With r2SCAN meta-GGA, we obtain for orthorhombic RaCrN2 (Cmce, no. 64) a V_zz(Ra) of -25.2 ×10²¹ V/m², an asymmetry parameter η of the Ra EFG tensor of 0.86, a V_zz(Cr) of 2.99 ×10²¹ V/m², an asymmetry parameter η of the Cr EFG tensor of 0.58, an unsigned quadrupole coupling constant (QCC) of Cr of 10.8 MHz and a highest ν_NQR(Cr) of 5.72 MHz.
Calculations on MgAg2ZnAl (P3m1) with r2SCAN meta-GGA yield a V_zz(Mg) of 2.55 ×10²¹ V/m², an asymmetry parameter η of the Mg EFG tensor of 0.00, an unsigned quadrupole coupling constant (QCC) of Mg of 12.3 MHz, a highest ν_NQR(Mg) of 3.69 MHz, a V_zz(Zn) of -5.74 ×10²¹ V/m² and an asymmetry parameter η of the Zn EFG tensor of 0.00.
With r2SCAN meta-GGA, we obtain for rhombohedral MgPd2Zn2Ga2 (R-3m, no. 166) a V_zz(Ga) of 9.83 ×10²¹ V/m², an asymmetry parameter η of the Ga EFG tensor of 0.00, an unsigned quadrupole coupling constant (QCC) of Ga of 40.6 MHz and a highest ν_NQR(Ga) of 20.3 MHz.
With r2SCAN meta-GGA, we obtain for tetragonal Tb2MgGe2 (P4/mbm, no. 127) a V_zz(Mg) of -0.40 ×10²¹ V/m², an asymmetry parameter η of the Mg EFG tensor of 0.00, an unsigned quadrupole coupling constant (QCC) of Mg of 1.90 MHz, a highest ν_NQR(Mg) of 0.571 MHz, a V_zz(Ge) of 9.49 ×10²¹ V/m² and an asymmetry parameter η of the Ge EFG tensor of 0.87.